First-principles data

RbTiO2 (I-42d) by r2SCAN -> net magnetic moment 0.25 μB per atom
PrAsOS2 (P21/c) by PBE (remark: 4f moments left out) -> net magnetic moment 0.00 μB per atom